Computed values

Task: estimate the r²SCAN result for Nb5Ag3 in C2/m (remark: doubtful: the result may have an error that comes from the set-up or the analysis).
Answer: avg. 1NN shell distance (Nb site) 3.010 Å

Task: estimate the r²SCAN result for Nb2 O5 in Pnma (remark: doubtful: the result may have an error that comes from the set-up or the analysis).
Answer: avg. 1NN shell distance (Nb site) 1.946 Å